formula; space group; case; functional; remark; work function φ [eV]
Pd3 Te1; -; slab cut parallel to the (110) plane, about 14 Å thick, with zirconium in place of the outermost palladium; HSE06; doubtful: the cells may differ in a second way, such as a distortion that only some of them made, so their differences needn't come from the stated change; 4.70
As2 Sc3 Se1 (010); #71; 10.8-Å-thick slab; HSE06; -; 3.37